{"formula": "Cs4SrH6", "sg": "R-3c", "xc": "r2SCAN with spin–orbit coupling", "valence spin splitting [meV]": 0.00, "valence spin splitting coefficient α [eV Å]": 0.00, "conduction spin splitting [meV]": 0.00, "conduction spin splitting coefficient α [eV Å]": 0.00}
{"formula": "K3Mg2PaS6", "sg": "C2/m", "xc": "r2SCAN with spin–orbit coupling", "valence spin splitting [meV]": 0.00, "valence spin splitting coefficient α [eV Å]": 0.00, "conduction spin splitting [meV]": 0.00, "conduction spin splitting coefficient α [eV Å]": 0.00}